Calculated properties

optB88-vdW//rev-vdW-DF2 gives oxygen adatom on C2H5-precovered ruthenium (0001) (5.9 × 10¹⁴ C2H5 per cm²) (supercell area of 1.02 nm²) (remark: the same calculation in rev-vdW-DF2 missed its lab check on clean surfaces) a ΔE_form (ref. H2O(g) and H2(g)) of -0.53 eV and a ΔE_ads relative to the clean surface (positive = weaker adsorption) of 0.16 eV.